DFT results

* NbHf₃C₄ in Pmmm: LDA density of states within about 0.2 eV of the Fermi energy 0.218 states/eV per atom